1. tetragonal CdSnP₂(110)/tetragonal AlInAs₂(100) [zincblende (110)]: r2SCAN+rVV10 (remark: not checked against measurements) valence offset (film less substrate) -0.17 eV, conduction offset (film less substrate) -0.47 eV
2. amorphous Ga₂Zr₂O₇ deposited on 4H-SiC: r2SCAN with hybrid band edges (remark: a learned potential made the glass; this method failed a lab check: barrier for electrons) electron barrier 0.231 eV
3. rhombohedral Ni₃S₂(101̄1)/tetragonal PdS(001) interface: r2SCAN+rVV10 shortest distance across 2.26 Å, interface dipole -0.66 eV
4. Fm-3m Rh(100) on Fm-3m MgS(100): r2SCAN+rVV10 shortest distance across 2.56 Å, interface dipole 2.08 eV
5. baddeleyite-type ZrO₂(1̄11)/AgMg(110) interface: r2SCAN+rVV10 (remark: this method failed a lab check: a work of adhesion's change between two substrates) work of separation 0.90 J/m², work of adhesion (at most twice the metal's surface energy) 0.90 J/m², contact angle 100 degrees
6. Si₁₋ₓGeₓ (x = 0.96875)/Ge₁₋ₓSnₓ (x = 0.125) heterostructure on Ge₀.₈₇₅Sn₀.₁₂₅(001): HSE06+SOC electron barrier from the first layer into the second -0.162 eV, hole barrier from the first layer into the second -0.035 eV, calculated first layer's gap 0.464 eV, calculated second layer's gap 0.268 eV
7. P63cm YInO3(10-10) on Fm-3m PbSe(100): r2SCAN+rVV10 with HSE06 band edges valence offset (film less substrate) -2.69 eV
8. rhombohedral ZnPdF₆(0001)/rhombohedral YOF(0001) interface: r2SCAN+rVV10 work of separation 0.41 J/m², shortest distance across 2.01 Å, interface dipole 1.38 eV
9. interfacial carbon impurity on silicon lattice sites, TiSi(001) on Si(111), 0.49×10¹⁴ cm⁻²: r2SCAN (remark: another sort of site lies lower; an idealized interface; this method failed its lab check) shift of the electron barrier (doped less clean) 0.00 eV
10. tetragonal MoO₂(101)/tetragonal Sn(100) interface: r2SCAN+rVV10 work of separation 1.13 J/m², shortest distance across 2.92 Å
11. NiSi₂ deposited on 4H-SiC(0001): r2SCAN with HSE06 band edges (remark: this method failed its lab check) electron barrier 1.09 eV, hole barrier 2.04 eV; vs observed: NiSi2 on SiC (6H): Schottky barrier for electrons 0.4 eV (300 K, n-type, I-V)
12. fcc Co(100)/tetragonal HfO₂(001) stack: r2SCAN+rVV10 with HSE06 band edges (remark: this method failed a lab check: a barrier's change between two metals on one substrate) electron barrier 1.83 eV, hole barrier 4.47 eV
13. Cu(110)/monolayer GeSe contact: r2SCAN+rVV10 with HSE06 band edges (remark: the sheet didn't stay whole; this method failed a lab check: a barrier's change between two contacts, against spectra) electron barrier 0.937 eV, hole barrier 0.933 eV
14. P42/nmc ZrO2(100) on Fd-3m Si(100): r2SCAN+rVV10 with HSE06 band edges valence offset (film less substrate) -3.96 eV, conduction offset (film less substrate) 0.61 eV; vs observed: the interface of Si with ZrO2: valence band offset 2.95 eV (Si's edge is the higher, film, XPS), conduction band offset 2 eV (ZrO2's edge is the higher, film, about 1.2 nm SiO2 layer at interface, electron photoinjection)
15. largely disordered AgRu/amorphous Al₂O₃ interface, with 4.5 O/nm² at the interface: r2SCAN (remark: a learned potential made the glass) work function of the parted electrode 4.968 eV
16. amorphous HfₓSi₁₋ₓO₂ (x = 0.8) deposited on GaN: dielectric-dependent PBE0 (remark: a learned potential made the glass) calculated insulator gap 6.596 eV
17. tetragonal V₃B₂(100)/L12 Ni₃Si(110) interface: r2SCAN+rVV10 work of separation 5.86 J/m², shortest distance across 1.96 Å, contact potential -0.83 eV
18. orthorhombic NiGe(011)/rhombohedral SbI₃(0001) interface: r2SCAN+rVV10 shortest distance across 3.00 Å, interface dipole 0.24 eV
19. crystalline Ru₃Be/amorphous Al₂O₃ interface, with 4.5 O/nm² at the interface: r2SCAN (remark: a learned potential made the glass; this method failed its lab check) effective work function 5.196 eV
20. WSi₂(001)/Cu₃Au(111) interface: r2SCAN+rVV10 work of separation 3.12 J/m², work of adhesion (at most twice the metal's surface energy) 3.12 J/m², contact angle 23 degrees, spacing 1.80 Å
21. CuSe₂ deposited on AlN(0001̄): r2SCAN with HSE06 band edges (remark: this method failed its lab check) electron barrier 3.90 eV, hole barrier 1.71 eV
22. hexagonal Ti(101̄0)/trigonal SiO₂(011̄1) interface: r2SCAN+rVV10 shortest distance across 2.03 Å
23. amorphous Zn₀.₈La₀.₂O₁.₁ deposited on GaN: r2SCAN with hybrid band edges (remark: a learned potential made the glass) hole barrier 0.254 eV
24. amorphous Nb₀.₇Ti₀.₃O₁.₄₃N₀.₆₁ deposited on Si: dielectric-dependent PBE0 (remark: a learned potential made the glass; this method failed its lab check) calculated insulator gap 3.186 eV